* BiAl4AsSb2 (R3m, rhombohedral): r2SCAN+D3(BJ) reciprocal of the direction-averaged inverse hole effective mass 0.158 mₑ